Calculated properties

MgPb2Bi2 in P-3m1 / DFT-r2SCAN / G: 8 GPa / Young's modulus: 23 GPa
KNaGa2BiSb7 in No. 31 / r2SCAN+rVV10 / G: 17 GPa / Young's modulus: 41 GPa
Sc3Pd7Au2 in No. 123 / r2SCAN+rVV10 / G: 79 GPa / Young's modulus: 205 GPa
NaGaBiSb3 in No. 62 / r2SCAN+rVV10 / G: 15 GPa / Young's modulus: 38 GPa
CaB2C14 in No. 65 / DFT-r2SCAN / G: 83 GPa / Young's modulus: 204 GPa
Mg2Ga2WO4(OH)2Se2 in No. 156 / r2SCAN+rVV10 / G: 30 GPa / Young's modulus: 78 GPa
TiCrTc2 in No. 225 / DFT-r2SCAN / G: 122 GPa / Young's modulus: 316 GPa
LiTi2N3 in No. 15 / DFT-r2SCAN / G: 161.3 GPa / Young's modulus: 385 GPa